DFT results

[PBEsol + a Boltzmann size-effect model] B19 MoRh [Pmma, orthorhombic], (110) top surface, current along [001], single crystal with fully diffuse surfaces (remark: not checked against measurements; its bulk resistivity comes from a calculation that missed its lab check; the lattice has imaginary phonons at 295 K in one or more functionals): resistivity at 295 K for a film thickness of 5 nm = 18.5 μΩ-cm, resistivity at 295 K for a film thickness of 10 nm = 14.7 μΩ-cm, resistivity at 295 K for a film thickness of 20 nm = 12.8 μΩ-cm
[r²SCAN + a Boltzmann size-effect model] orthorhombic V2B3 [Cmcm, orthorhombic], (101) top surface, current along [10-1], single crystal with fully diffuse surfaces (remark: not checked against measurements; its bulk resistivity comes from a calculation that missed its lab check): resistivity at 295 K for a film thickness of 5 nm = 18.5 μΩ-cm, resistivity at 295 K for a film thickness of 10 nm = 15.1 μΩ-cm, resistivity at 295 K for a film thickness of 20 nm = 13.3 μΩ-cm
[r²SCAN + a Boltzmann size-effect model] MgAg2Cd [Fm-3m], (111) top surface, current along [10-1], single crystal with fully diffuse surfaces (remark: not checked against measurements; its bulk resistivity comes from a calculation that missed its lab check): resistivity at 295 K for a film thickness of 5 nm = 14.3 μΩ-cm, resistivity at 295 K for a film thickness of 10 nm = 9.54 μΩ-cm, resistivity at 295 K for a film thickness of 20 nm = 6.91 μΩ-cm
[r²SCAN + a Boltzmann size-effect model] delta-Ni5Ga3, (110) top surface, current along [001], single crystal with fully diffuse surfaces, with the a axis shorter than b (remark: not checked against measurements; its bulk resistivity comes from a calculation that missed its lab check): resistivity at 295 K for a film thickness of 5 nm = 24.4 μΩ-cm, resistivity at 295 K for a film thickness of 10 nm = 18.8 μΩ-cm, resistivity at 295 K for a film thickness of 20 nm = 15.8 μΩ-cm
[r²SCAN + a Boltzmann size-effect model] epsilon-NiIn [P6/mmm, hexagonal], (11-20) top surface, current along [0001], single crystal with fully diffuse surfaces (remark: not checked against measurements; its bulk resistivity comes from a calculation that missed its lab check): resistivity at 295 K for a film thickness of 5 nm = 7.05 μΩ-cm, resistivity at 295 K for a film thickness of 10 nm = 5.41 μΩ-cm, resistivity at 295 K for a film thickness of 20 nm = 4.46 μΩ-cm
[r²SCAN + a Boltzmann size-effect model] CsCl-type OsSi, (111) top surface, current along [10-1], single crystal with fully diffuse surfaces (remark: not checked against measurements; its bulk resistivity comes from a calculation that missed its lab check): resistivity at 295 K for a film thickness of 5 nm = 22.5 μΩ-cm, resistivity at 295 K for a film thickness of 10 nm = 14.5 μΩ-cm, resistivity at 295 K for a film thickness of 20 nm = 9.92 μΩ-cm
[r²SCAN + a Boltzmann size-effect model] rock-salt YS, (001) top surface, current in that plane and perpendicular to [110], single crystal with fully diffuse surfaces (remark: not checked against measurements; its bulk resistivity comes from a calculation that missed its lab check): resistivity at 295 K for a film thickness of 5 nm = 30.6 μΩ-cm, resistivity at 295 K for a film thickness of 10 nm = 27.0 μΩ-cm, resistivity at 295 K for a film thickness of 20 nm = 25.2 μΩ-cm
[r²SCAN + a Boltzmann size-effect model] MgAlSi [Pnma], (101) top surface, current along [010], single crystal with fully diffuse surfaces (remark: not checked against measurements; its bulk resistivity comes from a calculation that missed its lab check): resistivity at 295 K for a film thickness of 5 nm = 16.0 μΩ-cm, resistivity at 295 K for a film thickness of 10 nm = 12.3 μΩ-cm, resistivity at 295 K for a film thickness of 20 nm = 10.2 μΩ-cm
[PBEsol + a Boltzmann size-effect model] FeSi-type PtAl, averaged over orientations, single crystal with fully diffuse surfaces (remark: not checked against measurements; its bulk resistivity comes from a calculation that missed its lab check; leaves out conduction by topological surface states): resistivity at 295 K for a film thickness of 5 nm = 58.4 μΩ-cm, resistivity at 295 K for a film thickness of 10 nm = 42.1 μΩ-cm, resistivity at 295 K for a film thickness of 20 nm = 33.0 μΩ-cm, resistivity at 295 K for a film thickness of 50 nm = 27.2 μΩ-cm
[r²SCAN + a Boltzmann size-effect model] VIr3 [Pm-3m], (111) top surface, current in that plane and perpendicular to [10-1], single crystal with fully diffuse surfaces (remark: not checked against measurements; its bulk resistivity comes from a calculation that missed its lab check): resistivity at 295 K for a film thickness of 5 nm = 21.8 μΩ-cm, resistivity at 295 K for a film thickness of 10 nm = 16.4 μΩ-cm, resistivity at 295 K for a film thickness of 20 nm = 13.5 μΩ-cm
[r²SCAN + a Boltzmann size-effect model] orthorhombic ScGe [Cmcm, orthorhombic], (011) top surface, current along [100], single crystal with fully diffuse surfaces (remark: not checked against measurements; its bulk resistivity comes from a calculation that missed its lab check): resistivity at 295 K for a film thickness of 5 nm = 156 μΩ-cm, resistivity at 295 K for a film thickness of 10 nm = 107 μΩ-cm, resistivity at 295 K for a film thickness of 20 nm = 83.6 μΩ-cm
[RPBE + a Boltzmann size-effect model] NiAs-type NiBi, averaged over orientations, single crystal with fully diffuse surfaces (remark: not checked against measurements; its bulk resistivity comes from a calculation that missed its lab check): resistivity at 295 K for a film thickness of 5 nm = 20.8 μΩ-cm, resistivity at 295 K for a film thickness of 10 nm = 16.2 μΩ-cm, resistivity at 295 K for a film thickness of 20 nm = 13.7 μΩ-cm, resistivity at 295 K for a film thickness of 50 nm = 12.3 μΩ-cm
[RPBE + a Boltzmann size-effect model] cubic Pt7Cu [Fm-3m, cubic], averaged over orientations, single crystal with fully diffuse surfaces (remark: not checked against measurements; its bulk resistivity comes from a calculation that missed its lab check): resistivity at 295 K for a film thickness of 5 nm = 15.8 μΩ-cm, resistivity at 295 K for a film thickness of 10 nm = 13.0 μΩ-cm, resistivity at 295 K for a film thickness of 20 nm = 11.6 μΩ-cm, resistivity at 295 K for a film thickness of 50 nm = 10.7 μΩ-cm
[r²SCAN + a Boltzmann size-effect model] half-Heusler MgCuSn, (001) top surface, current in that plane and perpendicular to [110], single crystal with fully diffuse surfaces (remark: not checked against measurements; its bulk resistivity comes from a calculation that missed its lab check): resistivity at 295 K for a film thickness of 5 nm = 15.5 μΩ-cm, resistivity at 295 K for a film thickness of 10 nm = 11.2 μΩ-cm, resistivity at 295 K for a film thickness of 20 nm = 8.57 μΩ-cm
[PBEsol + a Boltzmann size-effect model] tetragonal Ru2Al3 [I4/mmm, tetragonal], averaged over orientations, single crystal with fully diffuse surfaces (remark: not checked against measurements; its bulk resistivity comes from a calculation that missed its lab check): resistivity at 295 K for a film thickness of 5 nm = 31.3 μΩ-cm, resistivity at 295 K for a film thickness of 10 nm = 22.2 μΩ-cm, resistivity at 295 K for a film thickness of 20 nm = 17.1 μΩ-cm, resistivity at 295 K for a film thickness of 50 nm = 13.8 μΩ-cm
[r²SCAN + a Boltzmann size-effect model] L12 NbRu3, (111) top surface, current in that plane and perpendicular to [10-1], single crystal with fully diffuse surfaces (remark: not checked against measurements; its bulk resistivity comes from a calculation that missed its lab check): resistivity at 295 K for a film thickness of 5 nm = 18.1 μΩ-cm, resistivity at 295 K for a film thickness of 10 nm = 15.4 μΩ-cm, resistivity at 295 K for a film thickness of 20 nm = 14.1 μΩ-cm
[PBEsol + a Boltzmann size-effect model] LuCd2 [P6/mmm], (10-10) top surface, current in that plane and perpendicular to [0001], single crystal with fully diffuse surfaces (remark: not checked against measurements; its bulk resistivity comes from a calculation that missed its lab check; the phonons aren't converged; the lattice has imaginary phonons at 295 K in one or more functionals): resistivity at 295 K for a film thickness of 5 nm = 27.5 μΩ-cm, resistivity at 295 K for a film thickness of 10 nm = 23.2 μΩ-cm, resistivity at 295 K for a film thickness of 20 nm = 20.6 μΩ-cm
[r²SCAN + a Boltzmann size-effect model] tetragonal SrCu2Si2 [I4/mmm, tetragonal], (001) top surface, current in that plane and perpendicular to [100], single crystal with fully diffuse surfaces (remark: not checked against measurements; its bulk resistivity comes from a calculation that missed its lab check): resistivity at 295 K for a film thickness of 5 nm = 23.9 μΩ-cm, resistivity at 295 K for a film thickness of 10 nm = 18.2 μΩ-cm, resistivity at 295 K for a film thickness of 20 nm = 14.9 μΩ-cm
[RPBE + a Boltzmann size-effect model] L12 MgAg3 [Pm-3m, cubic], averaged over orientations, single crystal with fully diffuse surfaces (remark: not checked against measurements; its bulk resistivity comes from a calculation that missed its lab check): resistivity at 295 K for a film thickness of 5 nm = 11.0 μΩ-cm, resistivity at 295 K for a film thickness of 10 nm = 7.42 μΩ-cm, resistivity at 295 K for a film thickness of 20 nm = 5.41 μΩ-cm, resistivity at 295 K for a film thickness of 50 nm = 4.09 μΩ-cm
[r²SCAN + a Boltzmann size-effect model] hcp Ca, (0001) top surface, current along [11-20], single crystal with fully diffuse surfaces: resistivity at 295 K for a film thickness of 5 nm = 20.1 μΩ-cm, resistivity at 295 K for a film thickness of 10 nm = 15.2 μΩ-cm, resistivity at 295 K for a film thickness of 20 nm = 12.3 μΩ-cm
[r²SCAN + a Boltzmann size-effect model] B20 RhSi [P213, cubic], (110) top surface, current in that plane and perpendicular to [001], single crystal with fully diffuse surfaces (remark: not checked against measurements; its bulk resistivity comes from a calculation that missed its lab check; leaves out conduction by topological surface states): resistivity at 295 K for a film thickness of 5 nm = 133 μΩ-cm, resistivity at 295 K for a film thickness of 10 nm = 99.8 μΩ-cm, resistivity at 295 K for a film thickness of 20 nm = 81.8 μΩ-cm
[r²SCAN + a Boltzmann size-effect model] orthorhombic LaPd [Cmcm, orthorhombic], (100) top surface, current in that plane and perpendicular to [001], single crystal with fully diffuse surfaces (remark: not checked against measurements; its bulk resistivity comes from a calculation that missed its lab check): resistivity at 295 K for a film thickness of 5 nm = 42.1 μΩ-cm, resistivity at 295 K for a film thickness of 10 nm = 36.4 μΩ-cm, resistivity at 295 K for a film thickness of 20 nm = 33.4 μΩ-cm
[r²SCAN + a Boltzmann size-effect model] cubic LiAg2Ge [Fm-3m, cubic], (001) top surface, current in that plane and perpendicular to [110], single crystal with fully diffuse surfaces (remark: not checked against measurements; its bulk resistivity comes from a calculation that missed its lab check; the phonons aren't converged): resistivity at 295 K for a film thickness of 5 nm = 25.1 μΩ-cm, resistivity at 295 K for a film thickness of 10 nm = 19.4 μΩ-cm, resistivity at 295 K for a film thickness of 20 nm = 16.2 μΩ-cm
[PBEsol + a Boltzmann size-effect model] CuAu-type LiBi, averaged over orientations, single crystal with fully diffuse surfaces (remark: not checked against measurements; its bulk resistivity comes from a calculation that missed its lab check): resistivity at 295 K for a film thickness of 5 nm = 22.3 μΩ-cm, resistivity at 295 K for a film thickness of 10 nm = 16.4 μΩ-cm, resistivity at 295 K for a film thickness of 20 nm = 13.5 μΩ-cm, resistivity at 295 K for a film thickness of 50 nm = 11.8 μΩ-cm